DFT results

| compound | system | theory | remark | result |
|---|---|---|---|---|
| freestanding ZrO2 membrane with (101) faces and 8 cation layers, derived from the polar oIII polymorph (Pca2_1) | polar c axis, coverage of 1 HF per 37 Å² on each face | r²SCAN+rVV10 | not checked against measurements; it may have no barrier to the lower form; only metastable | interlayer relaxation between cation layers 7 and 8 relative to the bulk (numbered from the positive polar surface) -7.6 % |
| unsupported (011) nanosheet comprising 8 cationic layers of m-Hf0.5Zr0.5O2 (P21/c) | alternating planes of hafnium and zirconium, uptake of 3 HF per 38 Å² cell on each face | r²SCAN+rVV10 | not checked against measurements; sensitive to the arrangement of H | percentage change from bulk in the separation of cation layers 7 and 8 (labelled from the surface whose vacuum level is higher) 4.2 % |